r2SCAN meta-GGA run on Au at the coincidence interface of Cu(111) with Ru(0001), one solute atom per 0.72 nm², matched at 13:12 surface cells, rotated by 16.1°, Ru strained by -2.7% and -2.7% (remark: not checked against measurements; an idealized interface, with no sites tried inside the Ru) finished: energy change on moving the solute from a substitutional site in bulk Cu to the most stable segregation site = -0.01 eV
transition-state theory on HSE06-D3(BJ)//r2SCAN+rVV10 run on NH2/NH-terminated amorphous Si3N4 (4.3 NH2/nm², 4.3 NH/nm²), reaction N-H* + Hf(NEtMe)4 → N-Hf(NEtMe)3* + HNEtMe (Hf(NEtMe)4 = tetrakis(ethylmethylamido)hafnium) at a full inhibitor layer of acetylacetone (enol) (bound by Hacac + NH2* → C5H7O2* + NH3; 3.4 per nm²), less one molecule per cell,, surface cell area 1.16 nm², p = 10 Pa (remark: not checked against measurements; crowded by its periodic images; from a constrained structure, not a true saddle; its edge-sharing tetrahedra may be unusually reactive; one patch of a glass that a learned potential made; the slab has a lower form; with estimated vibrations) finished: Arrhenius activation energy for reaction from the adsorbed state (250 °C) = 2.70 eV, log10 of the surface reaction rate constant relative to the adsorbed state, k in s⁻¹, T = 250 °C = -12.9
transition-state theory on ωB97M-V//PBE0-D3(BJ) run on the gas-phase reaction SiMe3(NHEt) → SiHMe3 + HN=CHMe (remark: not checked against measurements) finished: log10(k∞/s⁻¹) at 200 °C = -23.9, log10(k∞/s⁻¹) at 300 °C = -17.5, log10(k∞/s⁻¹) at 400 °C = -13.0
DFT (PBEsol) run on Pca21-phase HfO2 doped with 12.5% Gd and 6.25% Si (cation-site basis) and containing 3.12% compensating O vacancies (O-site basis), stress-free, Hf26Gd4Si2O62 SQS supercell, one configuration (remark: not checked against measurements; the polar phase is strongly distorted) finished: isotropic aggregate bulk modulus, (KV + KR)/2 = 47 GPa, shear modulus (Voigt–Reuss–Hill average) = 69 GPa
r2SCAN meta-GGA run on indium gallium oxide (amorphous, 1 In per 1 Ga), O atom (of a hydroxyl; neighbours In at 2.24 Å (which has 6 O), In at 2.28 Å (5 O), In at 2.29 Å (6 O); H at 0.976 Å; 0.98 Å from the defect) at interstitial H (charge -1; as a hydroxyl; nearest metals In at 2.6 Å, In at 2.7 Å, Ga at 2.8 Å, In at 2.8 Å and In at 3.0 Å) (remark: not checked against measurements; a learned potential made the glass; the structure isn't a minimum in HSE06; metals trap two of the electrons, and in HSE06 such forms are almost never as stable as charge +1; includes a lasting rearrangement of the glass; without the cell's charged background, about 0.2 eV higher per unit of positive charge; with the core hole its sign may differ) finished: O 1s binding energy shift in the initial-state approximation, relative to the O mean in the pristine film = 0.98 eV, ΔEB(O 1s, initial state) with respect to the same site in the defect-free cell = 1.45 eV
r2SCAN+rVV10 run on bare (100) face of TiN, reaction AcOH → OAc* + H* (by O-H scission, with the H going to the surface's N; AcOH = acetic acid), slab cell with a surface area of 1.16 nm² (remark: not checked against measurements) finished: adsorbed-product state energy with respect to the isolated reactants = -1.87 eV
optB88-vdW//rev-vdW-DF2 run on reaction NH3* + O* → NH2* + OH* on Si-terminated CoSi2(111) (remark: the same calculation in rev-vdW-DF2 missed its lab check; a lower minimum lies just before the saddle; the top lies below the separated reactants or products) finished: reaction barrier referenced to the separately adsorbed reactants = -0.31 eV
RPBE-D3//r2SCAN+rVV10 run on SiMe3Cl adsorbed on bare rutile TiO2(110), coverage 0.87 per nm², reacted: split into SiC3H9 (on O) and Cl (on Ti), 1 Si-Cl bond opened (remark: not checked against measurements; depends on the slab's thickness; other products may be lower) finished: reaction energy for chemisorption from the gas, with reaction at the surface (negative = exothermic) = -1.53 eV
PBEsol ΔSCF on r2SCAN geometries run on α-Al2O3 (R-3c), Cl on O's site next to Cl on O's site, charge +2, atom: O with 3 Al at 1.78 to 1.90 Å, 2.2 Å from the defect (remark: such values missed their lab check) finished: O 1s BE shift vs. pristine crystal = -0.40 eV
harmonic transition-state theory on RPBE//rev-vdW-DF2 run on the reaction CH3N* → CH3* + N* on Al-terminated Al3Ti(110) finished: log10 k_fwd (s⁻¹) at 200 °C = -4.9, log10 k_fwd (s⁻¹) at 300 °C = -1.6, log10 k_fwd (s⁻¹) at 400 °C = 0.7, log10(k_rev/s⁻¹) at 300 °C, per site at unit coverages = -3.2
ωB97M-V/SMD//B3LYP-D4 run on SiO2 etching in water (cluster Si(OH)2F-OSiH3, Si-O bond broken by 2 HF), associative alternative to the most favorable pathway found, 1 M etchant as a preformed complex, 3 added explicit waters (remark: this method missed its lab check) finished: Gibbs free energy barrier at 25 °C (largest rise from the reactants or any preceding minimum) = 49.9 kJ/mol
r2SCAN meta-GGA run on Ru atom dissolved interstitially in amorphous MgSiO3, charge state q = +1, arithmetic mean over cells (remark: a learned potential made the glass) finished: Bader charge on the ruthenium (Ru) atom before migration = 0.69 e, total spin magnetic moment at the initial NEB endpoint = 3 μB, closest-atom distance from Ru at the starting site for migration = 2.10 Å, deformation energy of the glass, initial site of the hop = 0.75 eV
PBEsol ΔSCF on r2SCAN+rVV10 geometries run on adsorbate-free Mo(110), F atom (bonded to 3 Mo of the surface; one of 2 alike) of reacted XeF2 (split into Xe (on Mo) and 2 × F (on Mo)), at a coverage of 0.89/nm² (remark: its lab check passed, but had no case like this; other products may be lower) finished: F 1s core-level binding energy relative to EF (calibrated against one experimental peak) = 684.76 eV
harmonic transition-state theory on r2SCAN+rVV10//rev-vdW-DF2 run on the reaction Ru(CH2CHCH2)* + O* → Ru(CH2CHCH)* + OH* on Ru(0001) (remark: the same calculation in rev-vdW-DF2 missed its lab check on barriers) finished: log10(kf/s⁻¹) at 200 °C, per site at unit coverages = -4.1, log10(kf/s⁻¹) at 300 °C, per site at unit coverages = -1.2, log10(kf/s⁻¹) at 400 °C, per site at unit coverages = 0.8, log10(k_rev/s⁻¹) at 300 °C, per site at unit coverages = 2.6
ωB97X-D3(BJ) run on gaseous Sb(OMe)⁻, doublet, anion of: methoxoantimony finished: Sb–O interatomic distance = 2.043 Å
RPBE on rescaled r2SCAN geometries run on CoSi (P213, #198), free-standing 0.81 nm diameter [110] nanowire, 30-atom Co15Si15 repeat unit (remark: this method missed its lab check on elements' work functions) finished: electron work function = 4.46 eV
ωB97M-V/SMD//B3LYP-D4 run on Zr(OH)2F–OZr(OH)3 + H2O (aqueous Zr–O cleavage, ZrO2 cluster model), neat H₂O, hydrolytic route, 3 added explicit H₂O (remark: this method missed its lab check; includes the metal's uptake of water; the metal may hold too few waters; forms with a further bridge, which can be much lower, were left out) finished: electronic complexation energy (reactant complex minus separated reactants) = -146.3 kJ/mol, electronic barrier to Zr–O bond scission measured from the separated reactants = -92.5 kJ/mol, relative electronic energy of the product complex (separated reactants set to zero) = -110.9 kJ/mol
r2SCAN ΔSCF on r2SCAN+rVV10 geometries run on hydroxylated monoclinic HfO2(-111), with 2.3 terminal OH and 2.3 bridging OH per nm², surface Hf atom (bonded to 6 O, and to S of the adsorbate; 2.0 Å below the adsorbate-free surface's top heavy atom; one of 2 alike) beside the adsorbed product of the step OH* + EtSH → SEt* + H2O, coverage 0.76 per nm² (remark: its lab check passed, but had no case like this; the product may have lower forms; less sure for a transition metal in a compound) finished: hafnium 4f7/2 core-electron binding energy shift (ΔCEBE) from the same level in the substrate = -0.03 eV, Hf 4f7/2 core-level shift excluding final-state screening, relative to the same line of the substrate = 0.04 eV, final-state component of the Hf 4f7/2 CLS (referenced to the substrate line) = -0.07 eV
DD-r2SCAN run on wurtzite ZnO (P63mc), vacancy of O next to a vacancy of O, in its lowest form at each charge (remark: not checked against measurements) finished: defect relaxation volume in charge state +2 at EF = E_VBM = 5.7 Å3, relaxation volume of the defect with charge +2, electron chemical potential at the CBM = 10.6 Å3, dE_f/dε_∥ ((001) biaxial strain, tension positive, charge state +2, EF = E_VBM) = -107 meV/%, minimum ∂E_form/∂ε over orientations, uniaxial tension along [100] with lateral relaxation, charge state +2, Fermi level at Ev = -44 meV/%, max. dE_f/dε over orientations (uniaxial stress ∥ [100], tensile ε > 0, q = +2, EF = E_VBM) = -8 meV/%
LDA on r2SCAN geometries run on AsGa (F-43m, #216), intrinsic stacking fault on (111), 2% biaxial tensile strain in the plane finished: fault-induced potential step ΔV (electron potential energy), crossing towards the cation face = 0.003 eV
RPBE on rescaled rev-vdW-DF2 geometries run on S in place of one Al atom 2.7 Å below the Al-terminated γ-TiAl(110) surface, indices of the four-atom cell (remark: the same calculation in rev-vdW-DF2 missed its lab check on pure metals) finished: reaction energy for substituting S for Al, consuming H2S(g) and releasing H2(g) and Al(s) = 1.00 eV, energy of the impurity at this site relative to the same kind of site 5.5 Å deep (negative means more stable here) = 0.10 eV
r2SCAN meta-GGA run on amorphous InGaZnO_x (In/Ga/Zn molar ratio 10/1/1), Ga atom (bonded to 5 O at 1.90 to 1.97 Å), pristine, quenched model 3 (remark: such values missed their lab check; a learned potential made the glass) finished: ⁷¹Ga C_Q = 14.8 MHz, EFG tensor asymmetry = 0.64
r2SCAN+rVV10 run on initially bare bixbyite Y2O3(111), after adsorbing 1.5 HCl per nm², 1.94 nm² cell (remark: from a provisional projection) finished: mean H-O ICOHP for added H bonded to 1 O = -9.36 eV, ⟨ICOBI⟩(H–O), added H, CN_O = 1 = 0.82
ωB97M-V//ωB97X-D3(BJ) run on gaseous CoMe(CO)2, name: dicarbonyl(methyl)cobalt (remark: spin-contaminated) finished: root-mean-square (RMS) radius of the orbital from which the electron is removed in vertical ionization = 1.7 Å